| crystal | symmetry | system | method | remark | result |
|---|---|---|---|---|---|
| pair of neutral H and Cs atoms in vacuum | - | lowest electronic state found, classical scattering, repulsive part of the potential, vs. center-of-mass energy | scalar-relativistic MP2 | not checked against measurements | momentum-transfer cross section (at 100 eV) 1.40 Å²; momentum-transfer cross section (at 300 eV) 0.620 Å² |
| Ru | P63/mmc | migration of a substitutional Pt impurity atom into a neighboring V_Ru, jump distance 2.64 Å, fractional displacement (0.33, 0.67, 0.5) | LAK + a wind-force scattering model | the same calculation in r2SCAN missed its lab check; its sign is often wrong in transition metals | electron-wind coefficient K, the wind's effective charge times the resistivity (negative if pushed along the electron flow) (current along the jump) 29 μΩ cm |
| hydrogenated a-SiCN containing 39 atom % H (Si36N22C28H54 supercell) | - | reaction Si-C + NH3 → Si-NH2 + H-C of one molecule with one Si-C bond, single site chosen for a low-energy transition state: bond length 1.92 Å, Si under attack with 2 N and 2 C neighbors, departing C with 1 H and 3 Si neighbors and angles to the bond of 93°, 102° and 146° | r2SCAN+rVV10 | barely checked against measurements; the glass is a bond-switching model; probably about 0.2 eV too low, to judge by coupled cluster on molecules | transition-state energy (relative to the free gas and the empty glass) 0.78 eV; activation barrier (from the molecule's lowest state beside the bond) 1.23 eV |
| amorphous WO3 slab with a surface OH density of 4.1 per nm², modeling the native oxide on tungsten | - | MoOF4 adsorbed, supercell area of 1.46 nm² | ωB97M-V//r2SCAN+rVV10 | not checked against measurements; one patch of a glass that a learned potential made | molecular adsorption energy (negative if bound) -1.04 eV |
| SiH2N(C(CH3)(NCH3))(CH3) adsorbed on Sc/Si-terminated ScSi(010) (axes c < a < b) | - | - | RPBE//rev-vdW-DF2 | the same calculation in rev-vdW-DF2 missed its lab check; the program warned about an electronic state | formation energy (against CH4(g), NH3(g), SiH4(g) and H2(g)) 4.44 eV |
| amorphous oxide of Ga and Zn in the atomic ratio 1:2 | - | metal with a share of the trapped electrons at an O vacancy (charge 0) | HSE06 on r2SCAN geometries | such values missed their lab check; a learned potential made the glass; some sites include a lasting rearrangement of the glass | size of the quadrupole coupling C_Q of ⁷¹Ga (mean over 9 sites where that is Ga) 23.6 MHz; size of the quadrupole coupling C_Q of ⁷¹Ga (lowest of 9 sites where that is Ga) 13.9 MHz; size of the quadrupole coupling C_Q of ⁷¹Ga (highest of 9 sites where that is Ga) 31.0 MHz; scatter (1σ) of the size of the quadrupole coupling C_Q of ⁷¹Ga (over 9 sites where that is Ga) 6.7 MHz |
| clean (10-10) surface of InN | - | reaction Ga (adatom) + In (top layer) → Ga (top layer) + In (adatom) (an adatom's exchange into the top layer), surface supercell of 1.61 nm² | RPBE//r2SCAN+rVV10 | not checked against measurements | reaction energy -1.04 eV; reaction energy (to the product, at the best site found) -1.27 eV |
| amorphous In-Ga-Zn-O (In:Ga:Zn = 1:2:1) | - | O atom (bonded to 1 In and 3 Ga at 1.91 to 2.58 Å), pristine, quenched model 3 | r2SCAN with semicore states | such values missed their lab check; a learned potential made the glass | quadrupole coupling C_Q of ¹⁷O 4.77 MHz |
| formation of RhH2Cl(CO)3 from RhH(CO)3 and HCl by gas-phase oxidative addition | - | - | ωB97M-V//ωB97X-D3(BJ) | this method missed its lab check on activation energies | activation enthalpy at 298 K (from separated reactants, singlet path) 46.2 kJ/mol |
| LaAlO3 crystallized in a perovskite lattice | - | (001) film at +2% biaxial strain, space group Imma, pseudocubic axes a ≤ b | r2SCAN+rVV10 | not checked against measurements | lattice constant a 3.856 Å; lattice constant b 3.856 Å; lattice constant c 3.722 Å; volume per formula unit 55.35 Å³; mean bond angle at the anions that join octahedra 169.2 degrees |
| Zr2Ni2In | P4/mbm | after r2SCAN structural relaxation | r2SCAN with spin–orbit coupling | - | product ρλ of resistivity and mean free path (constant mean free path, along a) 30.1 ×10⁻¹⁶ Ω m²; product ρλ of resistivity and mean free path (constant mean free path, along c) 7.97 ×10⁻¹⁶ Ω m²; product ρλ of resistivity and mean free path (constant mean free path, from the conductivity's mean over directions) 15.6 ×10⁻¹⁶ Ω m² |
| hydrogen-terminated Si(111) surface | - | neutral In atom on Si's site, surface supercell of 1.15 nm² | RPBE//r2SCAN+rVV10 | r2SCAN+rVV10 missed its lab check | segregation energy from the eighth atomic layer to the top atomic layer (negative if favourable) 0.00 eV; segregation energy from the eighth atomic layer to the second atomic layer (negative if favourable) -0.03 eV; segregation energy from the eighth atomic layer to the third atomic layer (negative if favourable) -0.17 eV; segregation energy from the eighth atomic layer to the fourth atomic layer (negative if favourable) -0.03 eV; segregation energy from the eighth atomic layer to the top atomic layer, with that site's H gone to the gas as ½ H2 (negative if favourable) -0.10 eV |
| amorphous oxide of In and Zn in the atomic ratio 2:1 | - | 48 In atoms, pristine, quenched model 1 | r2SCAN meta-GGA | not checked against measurements; a learned potential made the glass | mean initial-state In 1s binding-energy shift (of the 3 bonded to 4 O, relative to the mean of all) 0.42 eV; mean initial-state In 1s binding-energy shift (of the 19 bonded to 5 O, relative to the mean of all) 0.00 eV; mean initial-state In 1s binding-energy shift (of the 26 bonded to 6 O, relative to the mean of all) -0.05 eV |
| reaction Cu(dmap)2* → Cu(CH3N(CH3)CH2CH(CH2)O)(dmap)* + H* on Al-terminated θ-CuAl2(001) precovered with 1.6 dmap per nm² | - | 1.83 nm² cell, dmap: 1-dimethylamino-2-propoxide | harmonic transition-state theory on optB88-vdW//rev-vdW-DF2 | the same calculation in rev-vdW-DF2 missed its lab check on clean surfaces' barriers; the layer rearranges into a higher form than its reference, and a lower one may exist; the surface itself rearranges; a lower path, on which other bonds change too, may exist; may be too fast, as any rise to the separated fragments isn't counted | log10 of the forward rate constant in s⁻¹ (200 °C) -12.1; log10 of the forward rate constant in s⁻¹ (300 °C) -7.7; log10 of the forward rate constant in s⁻¹ (400 °C) -4.6 |
| *CH3CH(CH3)NCHCNCH(CH3)CH3 → *CH3CH(CH3)NCHCNC(CH3)CH3 + *H on NiSi2(111) (Si-terminated) | - | - | RPBE//rev-vdW-DF2 | - | activation barrier from the adsorbed reactant 0.74 eV |
| amorphous InGaZnO4 | - | O atom (neighbours Ga at 1.82 Å (which has 4 O), Ga at 1.84 Å (4 O), Zn at 2.05 Å (6 O); 2.88 Å from the defect) at an O vacancy (charge 0; the missing O was bonded to 2 Ga and 1 Zn; nearest metals Ga at 1.1 Å, Zn at 2.1 Å, Ga at 2.8 Å, Ga at 3.0 Å and Ga at 3.2 Å) | r2SCAN with half a core hole | such values missed their lab check; a learned potential made the glass | shift of the onset of the O K-edge absorption (relative to the same atom without the defect) -0.71 eV; shift of the centroid of the O K-edge absorption (relative to the same atom without the defect) -0.53 eV |
| C–O bond scission in cyclo[CH(O)CHCHCHCH]* to give C5H5* and O* on Co(0001) | - | - | RPBE//rev-vdW-DF2 | - | activation barrier from the adsorbed reactant 0.43 eV |
| hydroxylated m-HfO2(-111) with terminal and bridging OH coverages of 2.3 and 2.3 nm⁻² | - | surface O atom (bonded to 3 Hf, and to Zn of the adsorbate; 1.6 Å below the adsorbate-free surface's top heavy atom) beside intact adsorbed ZnEt2, adsorption density 0.76 nm⁻² | r2SCAN ΔSCF on r2SCAN+rVV10 geometries | its lab check passed, but had no case like this | core-level O 1s binding energy (from the vacuum level of the adsorbate-free surface, calibrated to one measured line) 534.95 eV; core-level O 1s binding-energy shift (relative to the substrate's own line) -0.25 eV; initial-state part of the O 1s shift (relative to the substrate's own line) -0.26 eV; final-state (screening) part of the O 1s shift (relative to the substrate's own line) 0.01 eV |
| regular O atom near the a-Al2O3/a-InGaZnO4 interface | - | 6.4 Å into the amorphous InGaZnO4 from interface 1, total charge +1, reaction: among the atoms of O-H, a step that breaks In-O, Zn-O and O-H and forms Zn-O and O-H | HSE06 + transition-state theory with a kT/h prefactor | one path at one site in one model; a more direct path may be much lower; not checked against measurements | log10 of the zero-point-corrected forward rate per second (at 125 °C) 4.9; log10 of the zero-point-corrected forward rate per second (at 400 °C) 8.4; log10 of the zero-point-corrected reverse rate per second (at 125 °C) 9.1; log10 of the zero-point-corrected reverse rate per second (at 400 °C) 10.9 |
| single Ne atom on a pristine freestanding 1H-WSe2 monolayer | - | - | r2SCAN+rVV10 | r2SCAN+rVV10 missed its lab check on the few such cases measured | energy relative to the free gas (at the transition state for passing through) 7.58 eV; adsorption energy (in its physisorption well, negative if bound) -0.053 eV; energy relative to the free gas (in its well within the opening) 7.29 eV; barrier to pass through the sheet from its physisorption well 7.63 eV; barrier from its well within the opening to the highest point of its way through 0.283 eV |
| gas-phase dissociative electron attachment e⁻ + Pd(allyl)(OH) → Pd(OH)⁻ + allyl | - | - | ωB97M-V//ωB97X-D3(BJ) | not checked against measurements | thermochemical threshold energy at 0 K 1.32 eV |
| polar orthorhombic (Pca21) Hf0.5Zr0.5O2 with W on 6.25% of the cation sites and compensating vacancies on 3.12% of the cation sites | - | stress-free, one quasi-random Zr15Hf14W2O64 cell, uniform polarization reversal with oxygen crossing the cation planes, through Pbcm | HSE06 on r2SCAN+rVV10 geometries | not checked against measurements | switching barrier 169.4 meV per formula unit |
| gaseous LaCl2 | - | name: lanthanum dichloride | r2SCAN-D4//ωB97X-D3(BJ) | - | vertical ionization energy 6.04 eV |
| β-Si3N4(0001) covered with NH2 (6.0 nm⁻²) and NH (6.0 nm⁻²) | - | band of the Si-N stretch of NH2 bonded to Si (mixed with the motion of the slab's own bonds; one mode per cell) at the reacting site before the step N-MoF5* + N2H4 → N-MoF4(NHNH2)* + HF (earlier: MoF6 binds at N-H and loses F as HF; one surface proton had also moved), simulation cell of 1.5 nm² | r2SCAN+rVV10 | - | mean length of the stretching bonds 1.711 Å; Cartesian force constant between the bond's two atoms (along the bond) 22.4 eV/Å² |
| α-cristobalite SiO2(101) with 4.9 Cl per nm² | - | tricarbonyl(trimethylenemethane)ruthenium adsorbed, 1.63 nm² cell | optB88-vdW//r2SCAN+rVV10 | not checked against measurements | molecular adsorption energy (negative if bound) -0.60 eV |
| reaction Si(O)HBr(g) + e⁻ → SiOBr⁺(g) + H⁻(g) + e⁻ | - | - | r2SCAN-D4//ωB97X-D3(BJ) | not checked against measurements | thermochemical threshold energy at 0 K 11.79 eV |
| the first intermediate in the aqueous cleavage of the Mo-O bond of MoO2(OH)-OMoO2OH (a cluster model of MoO3) by acetic acid | - | 3 further explicit waters, etchant at 1 mol/L, a path on which the metal first binds the new group; at this point: with the bond whole and a new group other than water on the metal | ωB97M-V/SMD//B3LYP-D4 | - | Mo-O Wiberg bond order (bond to the leaving group) 0.59; intrinsic atomic orbital charge on the central Mo 1.87 e; intrinsic atomic orbital charge on the leaving O -0.80 e |
| pair of neutral Ne and S atoms in vacuum | - | lowest-energy electronic solution found, vs. two non-interacting atoms | scalar-relativistic ωB97M-V | not checked against measurements | interaction energy (0.8 Å apart) 87.17 eV; interaction energy (0.9 Å apart) 52.19 eV; interaction energy (1 Å apart) 32.14 eV; interaction energy (1.1 Å apart) 20.32 eV; interaction energy (1.2 Å apart) 13.17 eV; interaction energy (1.3 Å apart) 8.770 eV |
| P on Sn's site in free-standing monolayer 1T-SnS2 | - | - | HSE06 hybrid DFT | such values missed their lab check | transition level above valence band (+1/0) 1.51 eV; transition level below conduction band (+1/0) 1.01 eV; transition level relative to the vacuum level (+1/0) -5.93 eV; transition level above valence band (0/-1) 1.85 eV; transition level below conduction band (0/-1) 0.67 eV; transition level relative to the vacuum level (0/-1) -5.59 eV |
| amorphous In-Ga-Zn oxide (In:Ga:Zn = 2:1:3) | - | O atom (of a hydroxyl; neighbours Zn at 2.03 Å (which has 4 O), In at 2.16 Å (5 O), In at 2.41 Å (6 O); H at 1.019 Å; 1.02 Å from the defect) at interstitial H (charge +1; as a hydroxyl; nearest metals Zn at 2.4 Å, Zn at 2.4 Å, In at 2.7 Å, In at 2.8 Å and In at 2.8 Å) | r2SCAN meta-GGA | such values missed their lab check; a learned potential made the glass | quadrupole coupling C_Q of ¹⁷O 4.10 MHz; field-gradient asymmetry η 0.65 |
| amorphous HfO2 film on amorphous Al2O3 | - | Hf atom (bonded to 1 H at 1.98 Å and 6 O at 2.03 to 2.30 Å; bonded to the added H; 5.7 Å into the amorphous HfO2 from the interface) at interstitial H (charge -1; 4.2 Å into the amorphous HfO2 from the interface) in a stack | r2SCAN ΔSCF on HSE06 geometries | atoms' shifts narrowly missed their lab check; one small model of the interface; includes a wider rearrangement of the stack; the frozen core made Hf's shifts 21% too large in test molecules | core-level Hf 4f binding-energy shift (relative to the mean line inside the amorphous HfO2 without the defect) -0.53 eV |
| interstitial Sb atom in amorphous hydrogenated silicon carbonitride, a-SiCN:H, containing 39 at.% H | - | q = 0, mean over supercells | DD-PBE0 on r2SCAN geometries | not checked against measurements; the glass is a bond-switching model; charge or spin leaves the guest in some cells | barrier to migrate 10 Å from its lowest site 2.84 eV |